- ZrTi2N3 in I4/mmm, no. 139: r2SCAN (remark: doubtful: it includes the strain energy of another functional's geometry) E_form -1.9 eV/atom